Calculated properties

## bare W(110) vs. amorphous Si3N4 (4.3 nm⁻² NH2, 4.3 nm⁻² NH), initial uptake of bis(tert-butylimido)bis(dimethylamido)molybdenum after the inhibitor 3-hexyne (100 Pa; a layer with a one-molecule gap in each cell wherever it stays), precursor partial pressure 10 Pa
transition-state theory on r2SCAN+rVV10 (no better than guessing on published processes) results
remark: this method missed its lab check on sticking probabilities; first steps on ideal surfaces, not a film's selectivity; one patch of a glass that a learned potential made; the limits are for a further step that takes 1 s or no time; the slab has a lower form; this approach missed its lab check on selectivity; uptake on W(110) is rough
lower bound on the base-10 logarithm of the uptake rate on W(110) relative to Si3N4 at 150 °C: -55.3
lower bound on the base-10 logarithm of the uptake rate on W(110) relative to Si3N4 at 250 °C: -45.0
lower bound on the base-10 logarithm of the uptake rate on W(110) relative to Si3N4 at 350 °C: -38.0
upper limit of the log10 uptake-rate ratio W(110)/Si3N4 at 150 °C: -42.8
upper limit of the log10 uptake-rate ratio W(110)/Si3N4 at 250 °C: -34.9
upper limit of the log10 uptake-rate ratio W(110)/Si3N4 at 350 °C: -29.5